When the SrPt2As2(010) surface in P21/c (4.5 Å film) is calculated with HSE06, the density of states within about 0.4 eV of the Fermi level is 0.293 states/eV per atom.
When a neutral La-on-Sc antisite defect in La2Sc2Ge2N in I4/mmm (35-atom cell) is calculated with HSEsol, the density of states within about 0.4 eV of the Fermi level is 0.468 states/eV per atom.
We ran PBEsol on Mo substituting for Co in D019 WCo3 in P63/mmc (1 in 18) and found that its density of states within about 0.4 eV of the Fermi level is 0.977 states/eV per atom, its net spin moment of the cell is 0.000 μB and its largest spin moment on one atom is 0.000 μB.
When Ti8AlSb2 in C2/m is calculated with PBEsol, the density of states within about 0.4 eV of the Fermi level is 1.103 states/eV per atom, the shear modulus (Hill average) is 32.24 GPa, the Young's modulus (Hill average) is 88.36 GPa, the Poisson's ratio (Hill average) is 0.370, the longitudinal speed of sound in a polycrystal is 5.229 km/s and the transverse speed of sound in a polycrystal is 2.374 km/s.
We ran r²SCAN on Ta on the Ti site in TiMo2Si2C5 in R3m (1 in 4) and found that its density of states within about 0.4 eV of the Fermi level is 0.355 states/eV per atom.
When Ru6ZnSi5 in C2/m is calculated with r2SCAN+rVV10, the density of states within about 0.4 eV of the Fermi level is 0.280 states/eV per atom.
When Li on the Ga site in Mg6ZnGa in I4/mmm (1 in 5) is calculated with optB88-vdW, the density of states within about 0.4 eV of the Fermi level is 0.357 states/eV per atom.
We ran HSE06 on a neutral missing O atom (next to 1 Ru and 1 Ti) in Ba2TiRuO6 in P4/mmm (40-atom cell) and found that its density of states within about 0.4 eV of the Fermi level is 0.255 states/eV per atom.
We ran BEEF-vdW on As substituting for Si (site 1 of 2) in Ti2Si3 in Fmmm (1 in 18) and found that its density of states within about 0.4 eV of the Fermi level is 0.398 states/eV per atom.
We ran AM05 on Ti substituting for Mo in Mo4AlS8 in F-43m (1 in 8) and found that its density of states within about 0.4 eV of the Fermi level is 0.451 states/eV per atom, its net spin moment of the cell is 0.001 μB and its largest spin moment on one atom is 0.000 μB.
We ran r²SCAN on a neutral Fe-on-Rh antisite defect in Fe4Rh4Ni5 in P-1 (26-atom cell) and found that its density of states within about 0.4 eV of the Fermi level is 0.661 states/eV per atom, its spin polarisation near the Fermi level is -41.19 %, its net spin moment of the cell is 40.98 μB and its largest spin moment on one atom is 3.273 μB.
When Pd on the Cu site (next to 8 Cu and 4 Pt) in Pt2AuCu5 in I4/mmm (1 in 20) is calculated with HSEsol, the density of states within about 0.4 eV of the Fermi level is 0.256 states/eV per atom.
When a neutral missing Ir atom (8-fold site) in Ir2Ni3Cu3Al8 in P4mm (32-atom cell) is calculated with r²SCAN, the density of states within about 0.4 eV of the Fermi level is 0.297 states/eV per atom.
When ZrCu4Zn in F-43m is calculated with LDA, the density of states within about 0.4 eV of the Fermi level is 0.350 states/eV per atom.
When Ta substituting for Nb (next to 4 Ge, 4 Nb, 4 Ni and 1 Si) in Nb2Ni2GeSi in P4mm (1 in 8) is calculated with optB88-vdW, the density of states within about 0.4 eV of the Fermi level is 0.714 states/eV per atom.
We ran r²SCAN on Al substituting for Mo (6-fold site) in Mo3B2 in P4/mbm (1 in 18) and found that its density of states within about 0.4 eV of the Fermi level is 0.458 states/eV per atom.